When the recoil ejection of OH from the surface of hydroxylated monoclinic HfO2(-111), with 2.3 terminal OH and 2.3 bridging OH per nm² (kick along the outward normal to the group OH as a whole, which has 1 O-Hf bond to the surface and whose O lies 0.57 Å below the highest atom, 1.31 nm² cell at 0 K) is calculated with r2SCAN, the length of the O-Hf bond anchoring it to the surface prior to recoil is 2.03 Å, the O-H bond length within the group (before the kick) is 0.96 Å, the net Bader charge on the group before the kick is -0.67 e, the Bader partial charge on the recoil oxygen atom before it is kicked is -1.29 e and the mean Bader charge on the bonded Hf neighbors before the kick is 2.63 e.